Computed values

lone Co adatom on the Ti-alloyed Ru(0001) surface, with Ti in 25% of top-layer sites by PBEsol (remark: not checked against measurements; the added element's arrangement is assumed) → adatom migration barrier for hopping in the most favorable direction 0.677 eV
anatase (titanium(IV) oxide), titanium-site cobalt, net spin 3 μB at charge +2 and 2 μB at charge +1, in a metastable form at charge +2 by DD-r2SCAN (remark: the same atoms are lower as another defect; the host itself traps this carrier about as well) → (+2/+1) defect level above the top of the valence band 0.78 eV, (+2/+1) defect level below the bottom of the conduction band 3.19 eV
polar orthorhombic HfO₂ (Pca2₁) with N on 3.12% of anion sites, charge-compensated by vacancies on 1.56% of O sites, (111) film at -2% biaxial strain, Hf32O61N2 cell, uniform polarization reversal through the tetragonal structure by HSE06 on r2SCAN+rVV10 geometries (remark: not checked against measurements; the tetragonal structure is distorted) → energy barrier to polarisation reversal, ΔE_b 48.8 meV per formula unit
the aqueous cleavage of the Si-O bond of Si(OH)3-OSi(OH)2F (a cluster model of SiO2) by OH⁻, 3 further explicit waters, etchant at 1 mol/L, associative path by r2SCAN-D4/SMD//B3LYP-D4 (remark: this method missed its lab check) → complexation free energy at 25 °C (reactant complex minus separated reactants) -51.0 kJ/mol, G_rel of the 1st TS (Si–O formation with 2-fold H transfer, 25 °C, separated reactants as reference) 7.5 kJ/mol, free energy of the adduct intermediate relative to the isolated reactants at 25 °C -10.5 kJ/mol, ΔG(isolated reactants → transition state 2) for cleavage of the Si–O bond at 25 °C 8.5 kJ/mol, relative free energy of the product complex (PC) at 25 °C, with the sum of the isolated reactants set to zero -35.0 kJ/mol